Computed values

crystal; space group; case; theory; result; expt.
Sc2NbVSi4; Pm; 1 + 1 superlattice; PBE; "crystal density 4.469 g/cm^3; nearest-neighbor distance averaged over all atoms 2.517 Å; lattice parameter a 5.124 Å; cell length b 3.653 Å; unit cell dimension c 6.870 Å; conventional-cell β 90.40 deg"; -
CdHgSe2; P3m1; 1 + 1 superlattice; PBEsol; "crystal density 6.847 g/cm^3; nearest-neighbor distance averaged over all atoms 2.642 Å; lattice parameter a 4.324 Å; unit cell dimension c 7.055 Å; mean nearest-neighbour (NN) distance of cadmium for a coordination number of 4 2.637 Å; mean nearest-neighbour (NN) distance of mercury for a coordination number of 4 2.658 Å"; -
La2AlGaO6; P4/mmm; 1 + 1 superlattice; PBEsol; "crystal density 7.012 g/cm^3; nearest-neighbor distance averaged over all atoms 2.049 Å; lattice parameter a 3.819 Å; unit cell dimension c 7.640 Å; mean nearest-neighbour (NN) distance of aluminum for a coordination number of 6 1.892 Å; mean nearest-neighbour (NN) distance of gallium for a coordination number of 6 1.927 Å"; -
AlGaNAs; Pmm2; -; PBEsol; "crystal density 4.806 g/cm^3; nearest-neighbor distance averaged over all atoms 2.091 Å; lattice parameter a 3.489 Å; cell length b 3.629 Å; unit cell dimension c 5.066 Å; mean nearest-neighbour (NN) distance of aluminum for a coordination number of 2 1.957 Å"; -
ordered W0.5Mo0.5Ni3; P-6m2; -; PBE; "crystal density 10.96 g/cm^3; nearest-neighbor distance averaged over all atoms 2.535 Å; lattice parameter a 5.087 Å; unit cell dimension c 4.272 Å; mean nearest-neighbour (NN) distance of nickel for a coordination number of 12 2.568 Å"; -
Zn3Cd3S2Se2Te2; Pc; 2 + 2 superlattice; PBE; "crystal density 5.152 g/cm^3; nearest-neighbor distance averaged over all atoms 2.496 Å; lattice parameter a 5.993 Å; cell length b 8.544 Å; unit cell dimension c 14.06 Å; conventional-cell β 115.2 deg"; -
Zn2GeSe2S2; Fmm2; 1 + 1 superlattice; LDA; "crystal density 4.739 g/cm^3; nearest-neighbor distance averaged over all atoms 2.285 Å; lattice parameter a 7.553 Å; cell length b 7.771 Å; unit cell dimension c 10.16 Å; mean nearest-neighbour (NN) distance of sulfur for a coordination number of 3 2.276 Å"; -
VMoSSeTe2; P3m1; 1 + 1 superlattice; PBE+D3(BJ); "crystal density 6.816 g/cm^3; nearest-neighbor distance averaged over all atoms 2.528 Å; lattice parameter a 3.363 Å; unit cell dimension c 12.77 Å; mean nearest-neighbour (NN) distance of molybdenum for a coordination number of 6 2.572 Å; mean nearest-neighbour (NN) distance of vanadium for a coordination number of 6 2.571 Å"; -
MnPtTeSe; Pma2; 2 + 2 superlattice; PBEsol; "crystal density 9.897 g/cm^3; nearest-neighbor distance averaged over all atoms 2.614 Å; lattice parameter a 5.526 Å; cell length b 7.117 Å; unit cell dimension c 7.791 Å; mean nearest-neighbour (NN) distance of tellurium for a coordination number of 6 2.751 Å"; -
CuAu-ordered Al0.5Ga0.5N; P-4m2; 1 + 1 superlattice; PBE; "crystal density 4.624 g/cm^3; nearest-neighbor distance averaged over all atoms 1.923 Å; lattice parameter a 3.168 Å; unit cell dimension c 4.462 Å; mean nearest-neighbour (NN) distance of aluminum for a coordination number of 4 1.907 Å; mean nearest-neighbour (NN) distance of gallium for a coordination number of 4 1.969 Å"; -
EuSrAu2As2; P-3m1; -; PBEsol; "crystal density 9.304 g/cm^3; nearest-neighbor distance averaged over all atoms 2.796 Å; lattice parameter a 4.431 Å; unit cell dimension c 8.221 Å; mean nearest-neighbour (NN) distance of gold for a coordination number of 3 2.559 Å"; -
TiAu; P-3m1; 2 + 2 superlattice; PBE; "crystal density 11.44 g/cm^3; nearest-neighbor distance averaged over all atoms 2.793 Å; lattice parameter a 3.010 Å; unit cell dimension c 9.055 Å; mean nearest-neighbour (NN) distance of gold for a coordination number of 12 2.963 Å; mean nearest-neighbour (NN) distance of titanium for a coordination number of 12 2.902 Å"; -
ferroelectric lithium tantalate; -; -; PBEsol; "crystal density 7.442 g/cm^3; nearest-neighbor distance averaged over all atoms 1.945 Å; lattice parameter a 5.144 Å; unit cell dimension c 13.78 Å; mean nearest-neighbour (NN) distance of tantalum for a coordination number of 6 1.990 Å"; density = 7450 kg/m³ (single crystal, trigonal 3m), a = 5.153, c = 13.78 Å (rhombohedral perovskite)
tungsten mononitride; P6_3/mmc; -; PBE; "crystal density 16.02 g/cm^3; nearest-neighbor distance averaged over all atoms 2.177 Å; lattice parameter a 2.857 Å; unit cell dimension c 11.61 Å; mean nearest-neighbour (NN) distance of tungsten for a coordination number of 6 2.197 Å"; WN (hexagonal, P-6m2): density = 15940 kg/m³
TaNbSeSTe2; P3m1; 2 + 2 superlattice; r2SCAN+D3(BJ); "crystal density 7.379 g/cm^3; nearest-neighbor distance averaged over all atoms 2.620 Å; lattice parameter a 3.533 Å; unit cell dimension c 26.65 Å; mean nearest-neighbour (NN) distance of sulfur for a coordination number of 3 2.475 Å; mean nearest-neighbour (NN) distance of selenium for a coordination number of 3 2.585 Å"; -
ScInGaAlO6; R3; 1 + 1 superlattice; PBE; "crystal density 5.436 g/cm^3; nearest-neighbor distance averaged over all atoms 1.964 Å; lattice parameter a 5.210 Å; unit cell dimension c 13.74 Å; mean nearest-neighbour (NN) distance of indium for a coordination number of 6 2.203 Å; mean nearest-neighbour (NN) distance of scandium for a coordination number of 6 2.130 Å"; -